{"compound": "AlBN2", "system": "(11-20)-oriented slab, about 8 Å thick ({110} on the underlying cubic axes), with As for the outermost Al", "method": "PBEsol0", "electron affinity [eV]": 2.59}
{"compound": "CdZn4Se5", "space_group": "I-4m2", "system": "(100) surface, 4.0 Å film", "method": "DFT (LDA)", "electron affinity [eV]": 3.72}
{"compound": "MgTaNbO6", "space_group": "P-421m", "system": "(100) surface, 4.7 Å film", "method": "DFT-r2SCAN", "electron affinity [eV]": 4.75}
{"compound": "WMo2Re2S10", "space_group": "Cm, no. 8", "system": "free-standing 2D crystal, 2 layers", "method": "DFT-PBE", "remark": "doubtful", "electron affinity [eV]": 4.45}
{"compound": "Mg2Si", "system": "(111) film, about 15 Å thick", "method": "AM05", "electron affinity [eV]": 2.83}
{"compound": "2H-GaSb", "system": "(11-20) facet, 10.8 Å film", "method": "DFT (LDA)", "electron affinity [eV]": 4.10, "measured": "GaSb (cubic, F-43m): electron affinity = 4.06 eV (300 K)"}
{"compound": "InBP2", "space_group": "R3m, no. 160", "system": "(11-20) facet, 7.4 Å film", "method": "DFT-PBEsol", "electron affinity [eV]": 4.46}
{"compound": "Al2O3", "space_group": "P3_121, no. 152", "system": "(0001) facet, 11.0 Å film", "method": "DFT (LDA)", "electron affinity [eV]": 3.87, "measured": "Al2O3 (amorphous): electron affinity = 3 eV"}